compound	space group	case	functional	remark	result
YScSi₂O₇	C2	biaxially strained by -0.8% in the (100) plane	PBEsol	-	ΔE vs. the undeformed cell 1.021 meV atom⁻¹; average of the two in-plane principal stresses (tension taken as positive) -1.534 GPa
FeCo2Ni3	P2/m	+1% biaxial strain in the (001) plane	MACE-MPA-0 (machine-learned potential)	-	ΔE vs. the undeformed cell 2.874 meV atom⁻¹; average of the two in-plane principal stresses (tension taken as positive) 4.036 GPa
γ-WO₃	-	shear strain of +5.4% between the [100] and [010] directions	PET-MAD-S 1.6 (machine-learned potential)	-	ΔE vs. the undeformed cell 5.285 meV atom⁻¹; shear stress τ 2.480 GPa
RuPdNi₂Ge₄	Pm	biaxially strained by -0.75% in the (001) plane	PET-OMat-S (machine-learned potential)	-	ΔE vs. the undeformed cell 1.009 meV atom⁻¹; average of the two in-plane principal stresses (tension taken as positive) -1.477 GPa
MnRh	Pm-3m	-1% biaxial strain in the (001) plane	MACE-MPA-0 (machine-learned potential)	-	ΔE vs. the undeformed cell 1.897 meV atom⁻¹; average of the two in-plane principal stresses (tension taken as positive) -2.111 GPa
Cs2Sn2Cl3Br3	P4mm	+1.6% biaxial strain in the (110) plane	PET-OMAD-S+D3(BJ) (machine-learned potential)	-	ΔE vs. the undeformed cell 2.151 meV atom⁻¹; average of the two in-plane principal stresses (tension taken as positive) 0.608 GPa
Ni₂Cu₃Al₅	P4/mmm	shear strain of +1.5% between the [001] and [100] directions	PET-OMat-S (machine-learned potential)	-	ΔE vs. the undeformed cell 0.830 meV atom⁻¹; shear stress τ 1.383 GPa
W₇Mo	C2/m	+2.4% (001) biaxial strain, out-of-plane dimension fixed	r2SCAN	doubtful	ΔE vs. the undeformed cell 39.03 meV atom⁻¹
CaF2-type NiSi₂	-	biaxially strained by +3% in the (110) plane	MACE-MPA-0 (machine-learned potential)	-	ΔE vs. the undeformed cell 14.83 meV atom⁻¹; average of the two in-plane principal stresses (tension taken as positive) 5.609 GPa
MgZnO₂	R3̄m	-2.4% (0001) biaxial strain, out-of-plane dimension fixed	PBE	-	ΔE vs. the undeformed cell 15.24 meV atom⁻¹; average of the two in-plane principal stresses (tension taken as positive) -10.46 GPa
BiSbO4	Cmmm	+1.6% uniaxial strain along [001]	PBE+D3	-	ΔE vs. the undeformed cell 2.332 meV atom⁻¹; uniaxial tensile stress (negative in compression) 3.107 GPa
Cd3ZnSSe3	Cm	+3% biaxial strain in the (001) plane	PET-OMAD-S (machine-learned potential)	-	ΔE vs. the undeformed cell 9.604 meV atom⁻¹; average of the two in-plane principal stresses (tension taken as positive) 1.969 GPa
4H-SrMnO₃	P6₃/mmc	-4.5% (0001) biaxial strain, out-of-plane dimension fixed	PBE	not the ground state; doubtful	ΔE vs. the undeformed cell 52.96 meV atom⁻¹
BaCaTi₂O₆	Fm3̄m	biaxially strained by +0.75% in the (111) plane	r2SCAN	-	ΔE vs. the undeformed cell 1.648 meV atom⁻¹; average of the two in-plane principal stresses (tension taken as positive) 2.869 GPa
orthorhombic perovskite BaTiO₃	-	biaxially strained by -3% in the (010) plane	rigid-ion Morse (force field)	doubtful	ΔE vs. the undeformed cell 26.54 meV atom⁻¹; average of the two in-plane principal stresses (tension taken as positive) -11.57 GPa
TaNbAsP	Cm	-1.5% biaxial strain in the (010) plane	SevenNet-l3i5 (machine-learned potential)	-	ΔE vs. the undeformed cell 6.115 meV atom⁻¹; average of the two in-plane principal stresses (tension taken as positive) -3.876 GPa
Pb₂SeTe	P4/mmm	uniaxial [110] strain of +0.75%	PET-OMAD-S (machine-learned potential)	-	ΔE vs. the undeformed cell 0.628 meV atom⁻¹; uniaxial tensile stress (negative in compression) 0.854 GPa
CdZnTe₂	P3m1	biaxially strained by +1.5% in the (0001) plane	LDA	-	ΔE vs. the undeformed cell 3.779 meV atom⁻¹; average of the two in-plane principal stresses (tension taken as positive) 1.298 GPa
Ni₃Cu₃Sn₂	Amm2	biaxially strained by -0.75% in the (001) plane	MACE-MPA-0 (machine-learned potential)	-	ΔE vs. the undeformed cell 0.935 meV atom⁻¹; average of the two in-plane principal stresses (tension taken as positive) -1.475 GPa
In₃Al₂GaSe₄Te₂	-	2D slab, uniaxial strain of +0.75% parallel to the shortest primitive vector	PET-MAD-S 1.6 (machine-learned potential)	-	ΔE vs. the undeformed cell 0.369 meV atom⁻¹; 2D uniaxial stress σ (positive in tension) 0.430 N/m
Fe₂PtMn₉	P4/mmm	uniaxial [100] strain of -3%	SevenNet-0 (machine-learned potential)	-	ΔE vs. the undeformed cell 1.147 meV atom⁻¹; uniaxial tensile stress (negative in compression) -1.016 GPa
SnPtS4	C2/m	+2% biaxial strain in the (100) plane	LDA	-	ΔE vs. the undeformed cell 7.895 meV atom⁻¹; average of the two in-plane principal stresses (tension taken as positive) 3.122 GPa
La₄LuSc₃O₁₂	P1̄	shear strain of +3% between the [010] and [100] directions	r2SCAN	-	ΔE vs. the undeformed cell 3.122 meV atom⁻¹; shear stress τ 2.436 GPa
WZ AlAs	-	-3% (101̄0) biaxial strain, out-of-plane dimension fixed	PBE	-	ΔE vs. the undeformed cell 23.21 meV atom⁻¹; average of the two in-plane principal stresses (tension taken as positive) -5.559 GPa